Simulation summary

crystal	symmetry	measured	theory	superconducting transition temperature from isotropic Eliashberg theory [K]
La3Th	P4/mmm	-	isotropic Eliashberg theory in PBEsol	10.9
rock-salt HfN	Fm-3m	superconducting temperature 8.8 K (B1 (NaCl type), about 0% nonmetal vacancies)	isotropic Eliashberg theory in PBEsol	7.2
YCuSi	P63/mmc	-	isotropic Eliashberg theory in PBEsol	0.0
SrAl2Si2	P-3m1	SrAl2Si2 (122 type): superconducting temperature 4.6 K (synthesized at high pressure)	isotropic Eliashberg theory in PBEsol	0.0
Lu2ZrSb2	P4/nmm	-	isotropic Eliashberg theory in PBEsol	0.0
Zr3TcOs2	P-3m1	-	isotropic Eliashberg theory in PBEsol	0.0
ScZrZn2	Fm-3m	-	isotropic Eliashberg theory in PBEsol	0.5
ErNb4C5	C2/m	-	isotropic Eliashberg theory in r2SCAN	15.1
SrCd2Ge2	I4/mmm	-	isotropic Eliashberg theory in PBEsol	4.6
NaAu4Hg	F-43m	-	isotropic Eliashberg theory in PBEsol	0.1
Ir4GaGe3	Pm	-	isotropic Eliashberg theory in PBEsol	1.4
InPb	R-3m	InPb (phase not stated): superconducting temperature 6.65 K	isotropic Eliashberg theory in PBEsol	4.2